Simulation summary

rev-vdW-DF2//r2SCAN+rVV10 predicts that the reaction O-H* + Ru(tmm)(CO)3 → O-Ru(CO)3(tmm·H)* (Ru(tmm)(CO)3 = tricarbonyl(trimethylenemethane)ruthenium) at a full inhibitor layer of acetic acid (bound by AcOH + OH* → C2H3O2* + H2O; 3.4 per nm²), less one molecule per cell, on amorphous SiO2 with 4.1 OH per nm² (1.45 nm² cell) (remark: not checked against measurements; one patch of a glass that a learned potential made; the slab has a lower form) has a transition-state level, with the zero of energy at the separated reactants of 0.79 eV, an Ea from the adsorbed state of 1.32 eV, a transition-state destabilization by the inhibitor (positive if raised), inhibited minus uninhibited surface at their respective best sites of 0.55 eV and a reaction energy before product desorption, relative to the separated reactants of -0.29 eV.